DFT results

Q: What does HSE06 give for orthorhombic RbSn3As3 (Pnma)?
A: The calculated band gap Eg is 0.99 eV.

Task: estimate the r2SCAN result for Ba2BiScO5 (Cmc21).
Answer: average Bader charge of Ba 1.54 e, average Bader charge of Bi 1.76 e, average Bader charge of Sc 2.01 e and average Bader charge of O -1.37 e

Q: What does r2SCAN give for La2YGe2 (C2/m)?
A: The ρλ figure of merit along the worst transport axis is 191 ×10⁻¹⁶ Ω m².

Task: estimate the r²SCAN+U shifted to the HSE06 gap result for tetragonal CrHfVO6 (P4_2nm).
Answer: calculated absorption onset relative to the band gap 0.21 eV, direct absorption onset at α = 10 μm⁻¹ 2.57 eV, direct optical absorption coefficient α at λ = 589 nm 0.00 per μm and ideal solar cell efficiency η (thickness L = 0.5 μm, direct absorption) 16.5 %